First-principles data

aqueous GeH3-SiH3 + NH2O⁻ reaction (Ge–Si cleavage, SiGe cluster model), 3 further explicit waters, etchant at 1 mol/L, direct path with no adduct by ωB97M-V/C-PCM//B3LYP-D4 (remark: this method missed its lab check; the change with temperature is unreliable; ωB97M-V's barriers for Ge and SiGe are far above those from measured etch rates) -> log10 of the reaction rate per bond in 1/s from the Eyring equation at 80 °C with 1 M etchant -5.9
silicon nitride wet-etch step in which aqueous H3O⁺ breaks the Si-N bond of the model cluster Si(NH2)2(OH)-NHSiH3 by acid hydrolysis, 2 further explicit waters, etchant at 1 mol/L, associative path by DLPNO-CCSD(T)/CBS//B3LYP-D4 plus ωB97M-V/SMD solvation (remark: this method missed its lab check; the change with temperature is unreliable; probably overstates the barrier, as another protonated group would leave first; ωB97M-V's Si-N barriers are far below those from measured etch rates) -> log10 of the reaction rate per bond in 1/s from the Eyring equation at 80 °C with 1 M etchant 2.3, log10 of the reaction rate per bond in 1/s from the Eyring equation at 160 °C with 1 M etchant 4.0
Si–Si bond oxidation in SiH(SiH3)2-SiH3 (Si cluster model) by aqueous HO2⁻, 4 further explicit waters, etchant at 1 mol/L, multistep oxidation by LC-ωPBE-D3(BJ)/SMD//B3LYP-D4 (remark: this method missed its lab check; the change with temperature is unreliable) -> log10 of the reaction rate per bond in 1/s from the Eyring equation at 80 °C with 1 M etchant -0.5
Si–N bond cleavage in Si(CH3)2(NH2)-NHSiH3 (SiCN cluster model) by HF with H3PO4 in aqueous solution, 3 further explicit waters, etchant at 1 mol/L, its parts already together, associative path by PBE0-D3(BJ)/SMD//B3LYP-D4 (remark: this method missed its lab check; the change with temperature is unreliable; ωB97M-V's Si-N barriers are far below those from measured etch rates) -> per-bond log10 TST rate (rate in s⁻¹) for 1 M preassociated etchant at T = 80 °C 7.2, per-bond log10 TST rate (rate in s⁻¹) for 1 M preassociated etchant at T = 160 °C 8.2